{"compound": "rutile germanium oxide", "system": "gallium–vacancy defect pair (Ga_Ge–V_O), lowest formation energy configuration for each q", "method": "HSE06", "remark": "its two charges lie on unlike sites or axes; not checked against measurements", "(+1/-1) charge transition level above the VBM at -1.5% hydrostatic volume change [eV]": 3.005, "(+1/-1) charge transition level above the VBM at +1.5% hydrostatic volume change [eV]": 3.003, "(+1/-1) charge transition level above the VBM at -2% biaxial strain in the (001) plane [eV]": 3.098, "(+1/-1) charge transition level above the VBM at +2% biaxial strain in the (001) plane [eV]": 2.932, "(+1/-1) charge transition level above the VBM at -1% strain under uniaxial stress along [100] [eV]": 3.023, "(+1/-1) charge transition level above the VBM at +1% strain under uniaxial stress along [100] [eV]": 2.999}
{"compound": "4H-carborundum", "system": "substitutional phosphorus on the carbon site adjacent to substitutional vanadium on the silicon site, lowest formation energy configuration for each q", "method": "HSE06", "remark": "not checked against measurements", "(+2/+1) charge transition level above the VBM at -1.5% hydrostatic volume change [eV]": 0.721, "(+2/+1) charge transition level above the VBM at +1.5% hydrostatic volume change [eV]": 0.644, "(+2/+1) charge transition level above the VBM at -2% biaxial strain in the (001) plane [eV]": 0.661, "(+2/+1) charge transition level above the VBM at +2% biaxial strain in the (001) plane [eV]": 0.526, "ε(+2/+1) − E_VBM for the lowest-energy orientation under [100] uniaxial stress at -1% strain [eV]": 0.625, "ε(+2/+1) − E_VBM for the lowest-energy orientation under [100] uniaxial stress at +1% strain [eV]": 0.633}
{"compound": "alpha-quartz silicon dioxide", "space_group": "P3221", "system": "boron–gallium defect pair (B_Si–Ga_Si), lowest formation energy configuration for each q", "method": "HSE06", "remark": "the pair may not be bound; the supercell may bias an open shell's anisotropy; not checked against measurements", "(-1/-2) charge transition level above the VBM at -1.5% hydrostatic volume change [eV]": 3.632, "(-1/-2) charge transition level above the VBM at +1.5% hydrostatic volume change [eV]": 3.643, "(-1/-2) charge transition level above the VBM at -2% biaxial strain in the (001) plane [eV]": 3.653, "(-1/-2) charge transition level above the VBM at +2% biaxial strain in the (001) plane [eV]": 3.619, "ε(-1/-2) − E_VBM for the lowest-energy orientation under [100] uniaxial stress at -1% strain [eV]": 3.646, "ε(-1/-2) − E_VBM for the lowest-energy orientation under [100] uniaxial stress at +1% strain [eV]": 3.629}
{"compound": "monoclinic hafnium dioxide", "space_group": "P21/c", "system": "magnesium–titanium defect pair (Mg_Hf–Ti_Hf), lowest formation energy configuration for each q", "method": "HSE06", "remark": "the pair may not be bound; the supercell may bias an open shell's anisotropy; not checked against measurements", "(-2/-3) charge transition level above the VBM at -1.5% hydrostatic volume change [eV]": 4.447, "(-2/-3) charge transition level above the VBM at +1.5% hydrostatic volume change [eV]": 4.269, "(-2/-3) charge transition level above the VBM at -2% biaxial strain in the (001) plane [eV]": 4.614, "(-2/-3) charge transition level above the VBM at +2% biaxial strain in the (001) plane [eV]": 4.151, "(-2/-3) charge transition level above the VBM at -1% strain under uniaxial stress along [100] [eV]": 4.412, "(-2/-3) charge transition level above the VBM at +1% strain under uniaxial stress along [100] [eV]": 4.284}